With LDA, we obtain for a two-dimensional (2D) nanosheet of orthorhombic ordered GeSe0.5Te0.5 in Pmc21 (3 ML) (remark: doubtful: the cells may differ in a second way, such as a distortion that only some of them made, so their differences needn't come from the stated change) a conduction band minimum below the vacuum level of 3.98 eV.